[DFT-HSE06] monoclinic SrNb2O6(012) surface, outermost layer 2 O, subsurface SrO2, from the bulk band edges: ionization potential = 7.26 eV
[r2SCAN+U] orthorhombic BaSm2CoO5(011) surface (Immm, #71), outermost layer a half layer of Ba, subsurface O, from the bulk band edges (remark: 4f levels left out): ionization potential = 2.80 eV
[DFT-r2SCAN] orthorhombic AuV2S4(010) surface (Imm2, #44), outermost layer a half layer of Au, subsurface 2 S, from the bulk band edges: ionization potential = 4.98 eV
[r2SCAN+rVV10] Bi3AsSe3 (P21/m), (001) surface, ending in Se over BiAs, from the bulk band edges: ionization potential = 4.83 eV